## Si(100)-(2×1), with one H on each dimer atom, etch step H2O2(g) → H2O (near the surface, with no covalent bond to it) + O (on its neighbour Si and the site's own Si), with the surface's Si-Si (the named bond) parted (the first reaction of H2O2 near the Si-Si back bond of (*Si)2(*SiH)SiF), 1.18 nm² cell
transition-state theory on HSE06-D3(BJ)//r2SCAN+rVV10 results
remark: r2SCAN+rVV10 missed its lab check on barriers; another bond may react more easily
log10 of the rate of crossing the barrier in s⁻¹ (from the gas at 1 Torr, per free site, 25 °C): -9.0
log10 of the rate of crossing the barrier in s⁻¹ (from the gas at 1 Torr, per free site, 250 °C): -4.4
log10 of the rate of crossing the barrier in s⁻¹ (from the gas at 1 Torr, per free site, 600 °C): -1.7
log10 of the rate constant of crossing the barrier in s⁻¹ (from the adsorbed state, 25 °C): -3.6
log10 of the rate constant of crossing the barrier in s⁻¹ (from the adsorbed state, 250 °C): 3.1
log10 of the rate constant of crossing the barrier in s⁻¹ (from the adsorbed state, 600 °C): 6.7

## α-cristobalite SiO2(101) at a single-silanol coverage of 4.9 groups/nm², etch step (*O)Si(CH3)3 + HCl(g) → *OH + SiCl(CH3)3(g) (HCl breaking the last Si-O back bond), supercell cross-section 1.63 nm²
transition-state theory on RPBE//r2SCAN+rVV10 results
remark: r2SCAN+rVV10 missed its lab check on barriers
log10 of the rate of crossing the barrier in s⁻¹ (from the gas at 1 Torr, per free site, 25 °C): -23.0
log10 of the rate of crossing the barrier in s⁻¹ (from the gas at 1 Torr, per free site, 250 °C): -12.3
log10 of the rate of crossing the barrier in s⁻¹ (from the gas at 1 Torr, per free site, 600 °C): -6.5

## otherwise H-covered Si(001)-2×1 with rebonded SB steps, reaction SiHCl3(g) → SiHCl2* + Cl* (dissociative adsorption; SiHCl2 goes to the Ge atom and Cl to the Si atom) at two neighbouring rebonded atoms at a step's foot (bare Si and bare Ge), 4.73 nm² cell
transition-state theory on r2SCAN+rVV10 results
remark: this method missed its lab check on barriers
log10 of the rate of crossing the barrier in s⁻¹ (from the gas at 1 Torr, per free site, 400 °C): 2.1
log10 of the rate of crossing the barrier in s⁻¹ (from the gas at 1 Torr, per free site, 600 °C): 2.0
log10 of the rate of crossing the barrier in s⁻¹ (from the gas at 1 Torr, per free site, 800 °C): 2.0
log10 of the rate of crossing the barrier in s⁻¹ (from the gas at 1 Torr, per free site, 1000 °C): 2.0
log10 of the rate constant of crossing the barrier in s⁻¹ (from the adsorbed state, 400 °C): 10.4
log10 of the rate constant of crossing the barrier in s⁻¹ (from the adsorbed state, 600 °C): 10.8